Calculated properties

Formula; Space group; Functional; Result
TaSi3C4; No. 38; MACE-MPA-0 (machine-learned potential); K0 181 GPa
BiSnTe3; No. 148; HSE06+D3; "ρ_calc 6.612 g/cm^3; average distance from each atom to its closest neighbor 2.833 Å; unit cell dimension a 7.481 Å; cell parameter along the c axis 22.09 Å; mean bond length between the Sn site and its 4 nearest neighbours 2.754 Å"